Computed values

1. 6H-silicon carbide (P6$_{3}$mc), substitutional Sn impurity at the C site ($\mathrm{Sn_{C}}$) (site 3 of 3), 1/24 substitution: r2SCAN meta-GGA (remark: doubtful: the cell, or its vacuum, may be too small for this result) substitution energy 9.0 eV
2. W3Ga (Pm-3n), Zn substituting for Ga, 1 in 8: DFT (PBEsol) substitution energy 0.5 eV
3. La3YIn4 (P4/mmm), Ag substituting for In (8-fold site), 1 in 16: DFT (PBEsol) substitution energy 0.7 eV
4. Y2IrSi2 (C2/m), Ge substituting for Si (next to 1 Ir, 1 Si and 7 Y), 1 in 12: vdW-DF (remark: doubtful: it includes the strain energy of another functional's geometry) substitution energy 0.0 eV
5. TeSe$_{3}$O (P1), substitutional As impurity at the Se site ($\mathrm{As_{Se}}$) (site 4 of 6), 1/18 substitution: r2SCAN+rVV10 substitution energy 1.2 eV
6. layered perovskite distrontium ruthenate (I4/mmm), substitutional Rh impurity at the Ru site ($\mathrm{Rh_{Ru}}$), 1/5 substitution: r2SCAN meta-GGA (remark: doubtful: the cells may be in different spin or electronic states, so their differences needn't come from the stated change) substitution energy -0.3 eV
7. Al$_{3}$CuNi$_{2}$ (P4/mmm), substitutional Mn impurity at the Cu site ($\mathrm{Mn_{Cu}}$), 1/4 substitution: DFT (PBEsol) substitution energy 0.2 eV
8. Co$_{3}$MnLa$_{2}$As$_{4}$ (P$\bar{4}$m2), substitutional Ge impurity at the As site ($\mathrm{Ge_{As}}$) (site 2 of 3), 1/16 substitution: r2SCAN+rVV10 (remark: not the ground state; doubtful: it includes the strain energy of another functional's geometry) substitution energy 0.3 eV
9. GeSb$_{4}$S$_{7}$ (P2$_{1}$/m), substitutional P impurity at the S site ($\mathrm{P_{S}}$) (site 6 of 7), 1/28 substitution: MACE-MPA-0 (machine-learned potential) (remark: doubtful: it includes the strain energy of another functional's geometry) substitution energy 1.1 eV
10. Hf$_{5}$S$_{8}$ (R$\bar{3}$m), substitutional Br impurity at the S site ($\mathrm{Br_{S}}$) (3-fold site), 1/16 substitution: MACE-MPA-0 (machine-learned potential) substitution energy 0.6 eV
11. Ti$_{2}$CN (P3m1), substitutional Mo impurity at the Ti site ($\mathrm{Mo_{Ti}}$) (site 1 of 6), 1/24 substitution: r2SCAN+SOC (remark: doubtful: it includes the strain energy of another functional's geometry) substitution energy 2.7 eV
12. Cu$_{3}$Ca$_{2}$O$_{5}$ (Cmmm), substitutional Ag impurity at the Ca site ($\mathrm{Ag_{Ca}}$), 1/8 substitution: DFT (PBEsol) substitution energy 6.3 eV
13. LaPd9In2 (P4/mmm), Cd substituting for In, 1 in 4: r2SCAN meta-GGA substitution energy 0.8 eV
14. Pb3SnSe4 (Pmn21), Ge substituting for Pb (site 1 of 2), 1 in 12: PBEsol+SOC (remark: doubtful: it includes the strain energy of another functional's geometry) substitution energy 0.7 eV
15. CuCaSb (P6$_{3}$/mmc), substitutional Sr impurity at the Ca site ($\mathrm{Sr_{Ca}}$), 1/8 substitution: r2SCAN meta-GGA substitution energy -0.1 eV
16. MnBi2S4 (P-1), Fe substituting for Mn (site 2 of 2), 1 in 4: MACE-MPA-0 (machine-learned potential) (remark: not the ground state) substitution energy 1.2 eV